Simulation summary

orthorhombic SrNi2AsN (#63) | r²SCAN | ħω_p: 2.17 eV | RMS Fermi velocity: 2.45 ×10⁵ m/s | figure of merit ρ0λ: 28.1 ×10⁻¹⁶ Ω m² | minimum plasma frequency: 1.60 eV | ωp,max: 2.87 eV | product of resistivity and electron mean free path along the most favourable axis: 17.8 ×10⁻¹⁶ Ω m²
triclinic Pb3Yb4O12 (#2) | HSE06 | theoretical smallest valence-to-conduction band separation at the same k-point: 2.60 eV
monoclinic Nb2Mo2C3 (#12) | r²SCAN | stiffness matrix element C46: -14.9 GPa
K2Ru(SO4)2·6H2O (P21/c) | r2SCAN shifted to the HSE06 gap | refractive index n for 589 nm light polarised nearly normal to the b–c plane: 1.54 | index of refraction for b-polarized light (589 nm): 1.55 | principal refractive index at 589 nm (axis inclined 7° to c): 1.56
monoclinic Rb2MgPu2Se6 (#12) | r2SCAN+rVV10 | VBM-referenced center of mass of the occupied Se 4p partial DOS: -1.67 eV
monoclinic AlTa2Te4 (#14) | r2SCAN+rVV10 (remark: metallic, and in good metals electrons carry most of the heat) | Pugh's ratio B/G: 1.51 | longitudinal sound velocity: 3.08 km/s | speed of sound (transverse waves): 1.83 km/s | average sound velocity: 2.02 km/s | Debye temperature TD: 202 K | theoretical minimum κL: 0.42 W/m-K
trigonal La2O2(CN2) (#164) | r²SCAN | La 5d orbital occupancy per atom: 1.2 | VBM-referenced center of mass of the occupied La 5d partial DOS: -2.31 eV | La 4f orbital occupancy per atom: 0.2 | VBM-referenced center of mass of the occupied La 4f partial DOS: -1.35 eV | C 2p orbital occupancy per atom: 1.9 | VBM-referenced center of mass of the occupied C 2p partial DOS: -4.30 eV
tetragonal ZnV2O4 (#88) | r2SCAN+U | main component Vzz of the EFG tensor at Zn: -0.185 ×10²¹ V/m² | η of the EFG at Zn: 0.63 | Zn quadrupolar coupling magnitude: 0.547 MHz | highest ν_NQR(Zn): 0.154 MHz | main component Vzz of the EFG tensor at V: -7.17 ×10²¹ V/m² | η of the EFG at V: 0.23
Y2Zn3 (Immm) | r²SCAN | N(EF): 0.78 per eV per atom
hexagonal Hf3PdAl3Ge2 (#189) | r²SCAN | Pd quadrupolar coupling magnitude: 47.6 MHz | highest ν_NQR(Pd): 14.3 MHz | main component Vzz of the EFG tensor at Al: -1.55 ×10²¹ V/m² | η of the EFG at Al: 0.13 | Al quadrupolar coupling magnitude: 5.48 MHz | highest ν_NQR(Al): 1.64 MHz
hexagonal MgFe3Ru3P4 (#187) | r²SCAN | mean Bader effective charge QB of Mg: 1.67 e | mean Bader effective charge QB of Fe: 0.37 e | mean Bader effective charge QB of Ru: 0.04 e | mean Bader effective charge QB of P: -0.72 e
orthorhombic CaMg4Zn (#51) | r²SCAN | stiffness matrix element C44: 34.1 GPa | stiffness matrix element C55: 21.8 GPa | stiffness matrix element C66: 45.3 GPa
C14H20N6O8S2Zn (P-1) | r2SCAN+rVV10 | heat of formation: -0.41 eV per atom
monoclinic Cs2IF7 (#15) | r²SCAN | conduction-band density-of-states effective mass: 5.9 mₑ | effective conduction band density of states (300 K): 3.6e+20 cm^-3 | E_CB2 − E_CB1: 0.14 eV | mh*: 20 mₑ | valence-band density-of-states effective mass: 23 mₑ | hole effective density of states (Nv) at 300 K: 2.8e+21 cm^-3
tetragonal LaIrCuSi2 (#119) | r²SCAN | ħω_p (intraband, unscreened): 4.38 eV | unscreened plasma energy (minimum over polarisation directions): 3.81 eV | lowest volume plasmon energy Ep: 15.61 eV | solar absorptance of an opaque sample: 44 % | visible light transmittance of a 10 nm film: 36 % | width of the energy range where the principal components of Re ε differ in sign: 0.00 eV
La2ScP3 (P-3m1) | r²SCAN | N(EF): 0.062 per eV per atom
triclinic RbUH2Br8 (#2) | r2SCAN+rVV10 | electron effective mass: 13.00 mₑ
tetragonal Pd9Ga2Bi (#123) | r²SCAN | N_4d(EF) of Pd in states/(eV·Pd atom): 0.72 | N_4s(EF) of Ga in states/(eV·Ga atom): 0.19 | N_4p(EF) of Ga in states/(eV·Ga atom): 0.17 | N_6s(EF) of Bi in states/(eV·Bi atom): 0.024 | N_6p(EF) of Bi in states/(eV·Bi atom): 0.24
LiInSnSe4 (I-4) | r2SCAN+rVV10 | heat of formation: -0.75 eV per atom
Li3Sc3SnGe2 (P-62m) | r²SCAN | interband imaginary permittivity ε″ at 0.5 eV: 15 | interband imaginary permittivity ε″ at 0.75 eV: 12 | interband imaginary permittivity ε″ at 1 eV: 16 | interband imaginary permittivity ε″ at 1.25 eV: 19 | interband imaginary permittivity ε″ at 1.5 eV: 22 | interband imaginary permittivity ε″ at 2 eV: 20
RhGeSb (P21/c) | r²SCAN | theoretical Eg^SOC: 0.00 eV
rhombohedral Mg3TiRh4 (#166) | r²SCAN | ⟨ε2^inter⟩ (800–2500 nm): 28
monoclinic SrEu(CN2)Br2 (#8) | r²SCAN | heat of formation: -1.60 eV per atom
tetragonal BaNiPdAs2 (#119) | r²SCAN | theoretical energy band gap: 0.00 eV